Calculated properties

According to r2SCAN with HSE06 band edges, N on O's site in Lu2O2(O2) [C2/m] (site 4i at 0.4 0 0.55, in equilibrium with the phases into which the crystal would decompose) has a formation energy ΔE$_f$ with the Fermi level at the center of the bandgap of 3.99 eV.
According to r2SCAN meta-GGA, a K$_2$CdPb(001) slab [Cmcm, orthorhombic] (top layer Cd, then K$_2$Pb) has a work function φ of 3.3 eV.
According to r2SCAN meta-GGA, a SrZn$_{11}$(101) slab [I4$_1$/amd, tetragonal] (top layer Sr, then 2 Zn) has a work function φ of 3.1 eV.
According to r2SCAN+rVV10, In$_2$NpF$_4$ [P$\bar{1}$, triclinic] has a ΔH$_f$ of -2.7 eV per atom.
According to HSE06 hybrid DFT, C migration by the interstitial mechanism in SnO [P4/nmm] (tetragonal, charge -2) (remark: In r2SCAN a form with the displaced host atom further from the guest, or the host further rearranged, lies up to 0.8 eV below the lowest compact form) has a (0 0 1) in-plane migration barrier of 1.44 eV.
At the r2SCAN with HSE06 band edges level, v$_{\mathrm{Zn}}$ in 2H-ZnS (in the growth that favours it most) (remark: further charges may be stable) shows a charge-state +4 formation energy (E$_F$ at the VB maximum) of 2.34 eV, a charge-state +2 formation energy (E$_F$ at the VB maximum) of 1.74 eV, a charge-state 0 formation energy (E$_F$ at the VB maximum) of 2.78 eV, a charge-state -1 formation energy (E$_F$ at the VB maximum) of 3.30 eV and a charge-state -2 formation energy (E$_F$ at the VB maximum) of 4.52 eV.
At the r2SCAN meta-GGA level, a random alloy of Ta0.75Mn0.25B2 [P6/mmm] shows a mixing enthalpy of -12.1 meV per atom, a solid-solution interaction parameter W of -0.194 eV per shared site, a theoretical density of 10.53 g cm⁻³ and a (V − V$_{Vegard}$)/V$_{Vegard}$ of 2.3 %.
At the r2SCAN meta-GGA level, CaLaTi$_2$O$_6$ [Pmn2$_1$, orthorhombic] shows a computed electronic band gap of 0.0 eV.
According to r2SCAN+rVV10 with HSE06 band edges, C vacancy in C4H8Li2O8 [P-1] (site 2i at 0.38 0.84 0.17) (remark: further charges may be stable) has a zero-phonon line energy E$_{ZPL}$ for capture of a hole by the defect with charge -1 of 4.97 eV, a reorganisation energy λ for hole capture by a centre of charge -1 of 3.18 eV, a free-to-bound emission peak (radiative hole capture, initial q = -1) of 1.79 eV and an emission FWHM at room temperature for hole capture in charge state -1 of 1.26 eV.
According to r2SCAN with HSE06 band edges, v$_{\mathrm{O}}$ in BaMg(CO$_3$)$_2$ [R$\bar{3}$c, rhombohedral] has a number of unpaired electrons (q = +2) of 0.00, a number of unpaired electrons (q = 0) of 0.00, a number of unpaired electrons (q = -1) of 1 and a number of unpaired electrons (q = -2) of 0.00.
At the r2SCAN meta-GGA level, a Cu$_2$ScO$_4$(101) slab [I4$_1$/a, tetragonal] (top layer O, then ScO, from the bulk band edges) shows a VBM depth below vacuum of 5.4 eV.
According to r2SCAN with HSE06 band edges, H$_{\mathrm{i}}$ in Sr$_6$TiO$_8$ [Fm$\bar{3}$m, cubic] (in the growth that favours it most) has a formation energy ΔE$_f$ with the Fermi level at the center of the bandgap of -0.05 eV.